Compound, Functional, Remark, Result
GaP(001) with a NbGa3 overlayer, r2SCAN with HSE06 band edges, this method failed its lab check, φ_Bn 1.43 eV; φ_Bp 0.80 eV
tetragonal Pb2ZrTiO6(110) [perovskite (100)] covered by cubic HoTl(100), r2SCAN+rVV10, this method failed a lab check: work of separation, work of separation 3.33 J m-2
I4/mcm CuAl2(101) on Pm-3m Ca3SnO(100), r2SCAN+rVV10, this method failed a lab check: work of separation, work of separation 1.30 J m-2
orthorhombic Ca3SiO(110) covered by trigonal BaZnO2(10-10), r2SCAN+rVV10 with HSE06 band edges, -, valence-band edge of BaZnO2 above that of Ca3SiO -3.67 eV; conduction-band edge of BaZnO2 above that of Ca3SiO -0.24 eV